First-principles data

According to HSE06, lutetium-doped Hf0.5Zr0.5O2 in the polar Pca2_1 phase, Lu on 18.8% of cation sites with compensating V_O on 4.69% of O sites (zero external stress, one Hf13Zr13Lu6O61 SQS supercell, one domain, index 1 for the long axis and 3 for the polar axis, pointing along P relative to fluorite) (remark: not checked against measurements; the polar phase is strongly distorted) has a piezoelectric coefficient e33 of -0.26 C/m², a piezoelectric coefficient e31 of -0.11 C/m², a piezoelectric coefficient e32 of -0.53 C/m², a piezoelectric coefficient e15 of 0.16 C/m² and a piezoelectric coefficient e24 of 0.70 C/m². At the r2SCAN+rVV10 level, monoclinic (P21/c) HfO2 with Zr on 50% of the cation sites, with the dopants filling adjacent cation planes in turn, normal to the polar phase's c axis (stress-free, Hf16Zr16O64 cell) shows an average Bader charge per Zr atom of 2.68 e, an average Bader charge per Hf atom of 2.72 e and an average Bader charge per O atom of -1.35 e.